| crystal | symmetry | method | remark | result |
|---|---|---|---|---|
| MgNi3B | #221 | r2SCAN meta-GGA | the magnetic order is undecided | largest atomic moment 0.17 μB; magnetisation 0.11 T; size of the spin polarisation at Fermi level 5 %; lead of parallel spins over the best other order 2 meV per magnetic atom |
| Ni3Cu13 | Amm2 | r2SCAN meta-GGA | - | volume 11.2 Å³/atom |